{"compound": "triclinic C10H8N4O2", "space_group": "P-1, no. 2", "method": "r2SCAN+rVV10", "stiffness coefficient c45 [GPa]": -0.2, "stiffness coefficient c46 [GPa]": 1.5, "stiffness coefficient c56 [GPa]": 0.3}
{"compound": "triclinic Np2Cl8F", "space_group": "P-1, no. 2", "method": "r2SCAN+rVV10", "stiffness coefficient c11 [GPa]": 17.8, "stiffness coefficient c12 [GPa]": 5.9, "stiffness coefficient c13 [GPa]": 7.8, "stiffness coefficient c22 [GPa]": 28.5, "stiffness coefficient c23 [GPa]": 18.8, "stiffness coefficient c33 [GPa]": 47.5}
{"compound": "triclinic C11H12ClNO4", "space_group": "P-1, no. 2", "method": "r2SCAN+rVV10", "stiffness coefficient c44 [GPa]": 11.1, "stiffness coefficient c55 [GPa]": 5.9, "stiffness coefficient c66 [GPa]": 4.5, "stiffness coefficient c14 [GPa]": 1.8, "stiffness coefficient c15 [GPa]": 1.5, "stiffness coefficient c16 [GPa]": -1.1}
{"compound": "cubic AgCu4Ti", "space_group": "F-43m, no. 216", "method": "r²SCAN", "stiffness coefficient c11 [GPa]": 231, "stiffness coefficient c12 [GPa]": 114, "stiffness coefficient c44 [GPa]": 76.1}
{"compound": "monoclinic PtMnNi2O8", "space_group": "P2/m, no. 10", "method": "r2SCAN+U", "stiffness coefficient c44 [GPa]": 105, "stiffness coefficient c55 [GPa]": 141, "stiffness coefficient c66 [GPa]": 81.1, "stiffness coefficient c15 [GPa]": 50.2, "stiffness coefficient c25 [GPa]": -14.0, "stiffness coefficient c35 [GPa]": 69.5}
{"compound": "NiMnSe4", "space_group": "P2/m", "method": "r2SCAN+rVV10", "stiffness coefficient c11 [GPa]": 40.9, "stiffness coefficient c12 [GPa]": 28.1, "stiffness coefficient c13 [GPa]": 30.3, "stiffness coefficient c22 [GPa]": 139, "stiffness coefficient c23 [GPa]": 37.6, "stiffness coefficient c33 [GPa]": 127}
{"compound": "NiCoSe4", "space_group": "C2/m", "method": "r2SCAN+rVV10", "stiffness coefficient c11 [GPa]": 66.9, "stiffness coefficient c12 [GPa]": 49.3, "stiffness coefficient c13 [GPa]": 48.7, "stiffness coefficient c22 [GPa]": 157, "stiffness coefficient c23 [GPa]": 59.1, "stiffness coefficient c33 [GPa]": 119}
{"compound": "tetragonal Ga4Sm9", "space_group": "I4/m, no. 87", "method": "r²SCAN", "stiffness coefficient c16 [GPa]": -0.5}
{"compound": "monoclinic Ti4Nd2O11", "space_group": "C2/c, no. 15", "method": "r²SCAN", "stiffness coefficient c11 [GPa]": 175, "stiffness coefficient c12 [GPa]": 113, "stiffness coefficient c13 [GPa]": 112, "stiffness coefficient c22 [GPa]": 302, "stiffness coefficient c23 [GPa]": 115, "stiffness coefficient c33 [GPa]": 256}
{"compound": "BaLa3Ti4O12", "space_group": "P1", "method": "r2SCAN+U", "stiffness coefficient c11 [GPa]": 246, "stiffness coefficient c12 [GPa]": 123, "stiffness coefficient c13 [GPa]": 98.6, "stiffness coefficient c22 [GPa]": 293, "stiffness coefficient c23 [GPa]": 123, "stiffness coefficient c33 [GPa]": 271}
{"compound": "orthorhombic CuSeO4", "space_group": "C2221, no. 20", "method": "r²SCAN", "stiffness coefficient c44 [GPa]": 49.9, "stiffness coefficient c55 [GPa]": 23.4, "stiffness coefficient c66 [GPa]": 23.3}
{"compound": "Na6O(SO4)2", "space_group": "Fm-3m", "method": "r²SCAN", "stiffness coefficient c11 [GPa]": 86.1, "stiffness coefficient c12 [GPa]": 30.0, "stiffness coefficient c44 [GPa]": 21.6}